When monoclinic ordered Mg₀.₆Zn₀.₄O [C2/m] is calculated with PBEsol, the lattice constant a is 9.913 Å, the lattice constant b is 3.000 Å, the lattice constant c is 7.335 Å, the density is 4.963 g/cm³, the mean distance to the nearest neighbour is 2.106 Å and the β of the conventional cell is 119.5 °.
When an antimony-for-arsenic substitution (Sb_As) (site 2 of 3) in triclinic GaAl₅P₃As₃ [P1] (1 in 6) is calculated with PBE, the lattice constant a is 3.999 Å, the lattice constant b is 6.935 Å, the lattice constant c is 10.57 Å, the mean distance from the doped site to its 4 nearest neighbours is 2.601 Å and the change in volume per atom is 2.068 %.
When hexagonal ordered HgS₀.₅Se₀.₅ [P6₃mc] is calculated with PBE, the lattice constant a is 4.336 Å, the lattice constant c is 14.20 Å, the density is 7.361 g/cm³, the mean distance to the nearest neighbour is 2.630 Å and the shortest distance between two atoms is 2.601 Å.
When Cl substituting for S (site 2 of 4) in SnGeS4 [P3m1] (6.25% Cl) is calculated with r²SCAN+D3(BJ), the lattice constant a is 3.551 Å, the lattice constant c is 11.84 Å, the mean distance from the doped site to its 3 nearest neighbours is 2.656 Å and the change in volume per atom is 1.129 %.
We ran r2SCAN on trigonal Al₆P₅N [P31m] and found that its lattice constant a is 6.453 Å and its lattice constant c is 6.099 Å.
When trigonal ordered Cd₀.₅Zn₀.₅O [P3m1] is calculated with PBE, the lattice constant a is 3.443 Å and the lattice constant c is 5.702 Å.
When a hafnium-for-molybdenum substitution (Hf_Mo) (site 1 of 2) in orthorhombic ordered Ta₀.₅Nb₀.₅MoP₂ [Amm2] (1 in 6) is calculated with r2SCAN, the lattice constant a is 3.304 Å, the lattice constant b is 6.523 Å, the lattice constant c is 11.45 Å, the mean distance from the doped site to its 6 nearest neighbours is 2.555 Å and the change in volume per atom is 1.819 %.
When monoclinic Na₆Cl₅Br [C2/m] is calculated with PBEsol, the lattice constant a is 13.27 Å, the lattice constant b is 4.001 Å and the lattice constant c is 11.32 Å.
We ran PBEsol on As substituting for Si in Nb4CoSi [P4/mcc] (1 in 4) and found that its lattice constant a is 6.140 Å, its lattice constant c is 4.977 Å, its mean distance from the doped site to its 10 nearest neighbours is 2.664 Å and its change in volume per atom is 0.515 %.
When a phosphorus-for-tellurium substitution (P_Te) in trigonal PtSeTe [P3m1] (1 in 9) is calculated with PBEsol, the lattice constant a is 3.886 Å, the lattice constant c is 4.949 Å, the mean distance from the doped site to its 3 nearest neighbours is 2.403 Å and the change in volume per atom is -1.458 %.
We ran r2SCAN on Li substituting for Mg in MgO [Fm-3m] (1 in 16) and found that its lattice constant a is 4.191 Å, its mean distance from the doped site to its 6 nearest neighbours is 2.142 Å and its change in volume per atom is -0.271 %.
We ran PBEsol on a boron-for-silicon substitution (B_Si) (next to 3 Ge and 1 Si) in rhombohedral ordered Si₀.₅Ge₀.₅ [R3m] (under +2.4% of biaxial strain in the (0001) plane ({111} on the underlying cubic axes), 1 in 16) and found that its lattice constant a is 8.044 Å, its lattice constant c is 9.416 Å, its mean distance from the doped site to its 4 nearest neighbours is 2.152 Å and its change in volume per atom is -1.268 %.
In experiments on YAlO3 (orthorhombic, Pnma), the density is 5.35 g/cm³ (single crystal, undoped). When rhombohedral YAlO₃ [R3̄] is calculated with PBEsol, the lattice constant a is 5.206 Å, the lattice constant c is 14.30 Å, the density is 4.863 g/cm³, the mean distance to the nearest neighbour is 1.967 Å and the mean distance from Al to its 6 nearest neighbours is 1.951 Å.
We ran PBE+D3(BJ) on a zinc-for-indium substitution (Zn_In) in trigonal ordered In₀.₅Ga₀.₅Se [P3̄m1] (1 in 8) and found that its lattice constant a is 3.899 Å, its lattice constant c is 16.14 Å, its mean distance from the doped site to its 4 nearest neighbours is 2.459 Å and its change in volume per atom is -1.923 %.
We ran PBEsol on trigonal ordered Cd₀.₂₅Zn₀.₇₅O [P3m1] (under +0.75% of biaxial strain in the (0001) plane) and found that its lattice constant a is 3.318 Å and its lattice constant c is 10.84 Å.
We ran r2SCAN on Ga substituting for Al in B2 AlNi [Pm-3m] (1 in 16) and found that its lattice constant a is 2.863 Å, its mean distance from the doped site to its 8 nearest neighbours is 2.483 Å and its change in volume per atom is 0.128 %.